Computed values

[r2SCAN] Mg2AgGaTe3Se (space group Cm): mean distance from the Te site to its 4 nearest neighbours = 2.751 Å
[PBEsol] In2SnCl4 (space group C2/m): calculated band gap = 2.00 eV